Simulation summary

Crystal & Case & Method & Remark & C_Q(⁶⁷Zn) [MHz] \\
\hline
low-density amorphous InGaZnO$_4$ (5.24 g/cm³) & Zn atom (bonded to 4 O; 3.89 Å from the defect) at an O vacancy holding one H (charge +1; as H on metal; the missing O was bonded to 1 In, 1 Ga and 1 Zn; nearest metals Ga at 1.5 Å, Zn at 2.4 Å, In at 3.3 Å, Zn at 3.4 Å and Zn at 3.4 Å) & LAK on r²SCAN geometries & such values missed their lab check; a learned potential made the glass & -22.4 \\